DFT results

formula, space group, case, theory, remark, result
Hf3FeIr2, P4/mmm, -1.2% biaxial strain in the (001) plane, SOGGA, doubtful, density of states within about 0.2 eV of the Fermi energy 0.741 states/eV per atom
Bi2Te3-type In2Te3, R-3m, at 2 GPa, rVV10, -, density of states within about 0.2 eV of the Fermi energy 0.300 states/eV per atom
HfTa2C, Cmmm, +3% axial strain in the [100] direction, SG4, -, density of states within about 0.2 eV of the Fermi energy 0.515 states/eV per atom; mean Fermi speed 4.163 10⁵ m/s; energy relative to the unstrained structure 13.55 meV/atom; σ_uniaxial (tensile > 0) 9.009 GPa
BaAg2AlSe4, I-42m, with the lattice vectors of BaAg2InSe4, r2SCAN+SOC, -, density of states within about 0.2 eV of the Fermi energy 0.396 states/eV per atom
CoAl3, P63/mmc, +1.5% axial strain in the [0001] direction, HSE06 hybrid DFT, -, density of states within about 0.2 eV of the Fermi energy 0.143 states/eV per atom; energy relative to the unstrained structure 2.784 meV/atom; σ_uniaxial (tensile > 0) 4.310 GPa
BaNiGe2, R-3m, -, HSE06 hybrid DFT, -, density of states within about 0.2 eV of the Fermi energy 0.297 states/eV per atom; mean Fermi speed 7.482 10⁵ m/s
Ir2Ni2Ge3Si, Pm, -, r2SCAN meta-GGA, -, density of states within about 0.2 eV of the Fermi energy 0.232 states/eV per atom
RbTlZn2Bi2, P-3m1, -, WC, -, density of states within about 0.2 eV of the Fermi energy 0.102 states/eV per atom
TiRhCo2, P4/mmm, -, DFT (PBEsol), -, density of states within about 0.2 eV of the Fermi energy 1.267 states/eV per atom; mean Fermi speed 2.720 10⁵ m/s; G_Hill 123.7 GPa; E_VRH 317.7 GPa; second-order elastic constant C11 347.3 GPa; second-order elastic constant C12 201.8 GPa
YGa2Sb, P4/mmm, -, r2SCAN+SOC, -, density of states within about 0.2 eV of the Fermi energy 0.295 states/eV per atom
Sr2TaO4, I4/mmm, -, DFT-LDA, -, density of states within about 0.2 eV of the Fermi energy 0.358 states/eV per atom
Mo3Cu, Pm-3n, with the lattice vectors of Mo3Pt, vdW-DF3-opt1, -, density of states within about 0.2 eV of the Fermi energy 0.853 states/eV per atom